First-principles data

bare InP(110) slab, recoil ejection of P from the surface, kick 25° from the outward normal at a random open azimuth to the P atom with 3 P-In bonds to the surface, 0.01 Å below the highest atom, 1.47 nm² cell at 0 K, single trajectory after a 7.278 eV recoil by r2SCAN molecular dynamics -> force pulling the P back (at 9.49 fs) 1.97 eV/Å, force pulling the P back (at 18.42 fs) 2.73 eV/Å, force pulling the P back (at 28.58 fs) 2.40 eV/Å, force pulling the P back (at 42.19 fs) 1.63 eV/Å, force pulling the P back (at 57.36 fs) 1.37 eV/Å, force pulling the P back (at 79.19 fs) 0.98 eV/Å